With r²SCAN, we obtain for Ba2Ag2Zn in C2/m an interband ε2 at 0.5 eV of 74, an interband ε2 at 0.75 eV of 51, an interband ε2 at 1 eV of 35, an interband ε2 at 1.25 eV of 22, an interband ε2 at 1.5 eV of 19 and an interband ε2 at 2 eV of 10. With r2SCAN+U, we obtain for TbCuB5O10 in Ibam a B–O nearest-neighbor distance of 1.34 Å, a Cu–O nearest-neighbor distance of 1.97 Å and a Tb–O nearest-neighbor distance of 2.27 Å. With r²SCAN, we obtain for Ta2Ru3In in P4/mmm an interband ε2 at 3 eV of 24 and an interband ε2 at 5 eV of 14. Calculations on Ta3WIr4 in Pmmm with r²SCAN yield a mean Bader basin volume V_Bader of Ta of 12.5 Å3, a mean Bader basin volume V_Bader of W of 13.9 Å3 and a mean Bader basin volume V_Bader of Ir of 18.3 Å3. With r²SCAN, we obtain for Sc12Co6Pd in Im-3 a shear modulus G of 22.0 GPa, an elastic modulus (E) of 60.1 GPa, a Poisson's ratio of 0.37, a mass per unit volume of 4.70 g cm⁻³, a bulk modulus B of 76.0 GPa and an AU of 1.8. With r2SCAN+rVV10, we obtain for Ba2BiUS6 in C2/m a me* along b of 1.3 m_e, an electron effective mass along a of 1.6 m_e and an effective mass of electrons along the ab-plane normal of 26 m_e. With r²SCAN, we obtain for Zr5Ni in P4/mmm an interband ε2 at 0.5 eV of 120, an interband ε2 at 0.75 eV of 78, an interband ε2 at 1 eV of 56, an interband ε2 at 1.25 eV of 36, an interband ε2 at 1.5 eV of 28 and an interband ε2 at 2 eV of 19. Calculations on V4ZnGaC2 in P-6m2 with r²SCAN yield an unscreened Drude ħω_p of 2.82 eV, a lowest of the three principal unscreened plasma energies of 1.75 eV, a lowest plasmon frequency of 14.34 eV, a solar-weighted absorptance of an optically thick sample of 45 %, a daylight transmittance of a 10 nm film of 21 % and a hyperbolic window width of 0.00 eV. Calculations on rock-salt KCl in Fm-3m with HSE yield a calculated bandgap of 6.60 eV. In the lab, it shows a band gap of 8.2 eV. With r²SCAN, we obtain for MgIrPdGa in Pmmm a shear modulus G of 49.8 GPa, an elastic modulus (E) of 136 GPa, a Poisson's ratio of 0.37, a mass per unit volume of 11.3 g cm⁻³, a bulk modulus B of 169 GPa and an AU of 7.6. With r2SCAN+U+rVV10, we obtain for Tl2CrCl5 in P4/mmm a Cr–Cl nearest-neighbor distance of 2.34 Å and a Tl–Cl nearest-neighbor distance of 3.38 Å. Calculations on TiMoCo6 in Pmm2 with r²SCAN yield a mean Bader basin volume V_Bader of Ti of 9.1 Å3, a mean Bader basin volume V_Bader of Mo of 13.8 Å3 and a mean Bader basin volume V_Bader of Co of 12.0 Å3. With r²SCAN, we obtain for Zr5RuRh4 in P4/mmm a Vzz at the Ru nucleus of 1.72 ×10²¹ V/m², an EFG asymmetry (Ru) of 0.00, a magnitude of the Ru quadrupole coupling constant of 19.1 MHz and a highest nuclear quadrupole resonance frequency of ruthenium of 5.73 MHz. With r²SCAN, we obtain for Ag2Al5 in R-3m a mean Bader basin volume V_Bader of Ag of 19.5 Å3 and a mean Bader basin volume V_Bader of Al of 15.0 Å3. With r²SCAN, we obtain for MgMn3Pd4 in Fmmm a fractional change in magnetic moment per fractional change in volume of 0.36 and a bulk modulus B of 130 GPa. Calculations on Sc5Al3C4 in P4/mbm with r²SCAN yield a bulk modulus K of 126 GPa.